Computed values

pristine W(110) compared to a-SiO2 with a surface OH density of 4.1 per nm², initial uptake of WCl5 after the inhibitor acetic acid (100 Pa; a layer with a one-molecule gap in each cell wherever it stays), precursor at 10 Pa
functional: transition-state theory on r2SCAN+rVV10 (no better than guessing on published processes)
remark: this method missed its lab check on sticking probabilities; first steps on ideal surfaces, not a film's selectivity; one patch of a glass that a learned potential made; the limits are for a further step that takes 1 s or no time; the slab has a lower form; this approach missed its lab check on selectivity; uptake on W(110) is rough
lower limit of log10 of the uptake rate on W(110) over that on SiO2 (250 °C): -7.0
upper limit of log10 of the uptake rate on W(110) over that on SiO2 (250 °C): 5.7